According to r²SCAN+rVV10, the reaction [C4H7O]* + Ru(chd)(CO)3 → [C4H7O]Ru(chd)(CO)2* + CO (Ru(chd)(CO)3 = tricarbonyl(1,3-cyclohexadiene)ruthenium) at a full inhibitor layer of butanal (bound by butanal → C4H7O* + ½ H2; 3.8 per nm²), less one molecule per cell, on bare Ru(0001) (1.57 nm² cell) (remark: not checked against measurements; a spectator ligand has slipped on or left its metal) has a reaction energy (from the separated reactants to the adsorbed products) of -1.21 eV and a reaction energy (from the separated reactants to the separated products) of -1.00 eV.
At the RPBE//rev-vdW-DF2 level, Pt(CH2CHCH)* dissociation into Pt* and CH2CHCH* on Si-terminated PtSi(011) (b < a < c setting) (remark: this method puts whole depositions too far uphill) shows a reaction energy (each species adsorbed separately) of -0.09 eV.
According to optB88-vdW//r²SCAN+rVV10, the reaction Mo(cht)(CO)2* + H2 → Mo(cht)(CO)(H2)* + CO on amorphous Al2O3 with 7.2 OH per nm², carrying the product of Mo(cht)(CO)3 → Mo(cht)(CO)2* + CO (1.11 nm² periodic slab model) (remark: not checked against measurements; one patch of a glass that a learned potential made; the slab has a lower form) has a reaction energy (from the separated reactants to the adsorbed products) of 1.07 eV, a reaction energy (from the separated reactants to the separated products) of 1.37 eV and a desorption energy of the gaseous product of 0.30 eV.
At the r²SCAN+rVV10 level, the etch step HF(g) → F (on 2 Sr) + H (on 1 O) (HF splitting its H-F bond, starting over Sr and O) on bare tetragonal SrTiO3(001), SrO-ended (1.21 nm² cell) (remark: not checked against measurements) shows a reaction energy (from the separated reactants to the product) of -2.31 eV.